Computed values

Within HSE06//r²SCAN+rVV10, the removal of one surface atom as ZnF2(g) on fluorinated wurtzite ZnO(0001) (5.6 bridging F/nm²) after adsorption of 0.9 HF/nm² (A = 1.08 nm² per surface cell) (remark: not checked against measurements; a rebuilt layer, which a real surface needn't reach; an upper bound; the polar slab has an unscreened field) is found to have a lowest removal energy found among the sites, with any ligands supplied by the surface of 3.68 eV.
The reaction AcOH → OAc* + H* (by O-H scission; AcOH = acetic acid) on model native oxide of W: a-WO3, 4.1 OH nm⁻² (slab cell with a surface area of 1.46 nm²) was studied in ωB97M-V//r²SCAN+rVV10 (remark: not checked against measurements; one patch of a glass that a learned potential made), where its reaction energy to the adsorbed products, relative to the separated reactants equals -0.82 eV.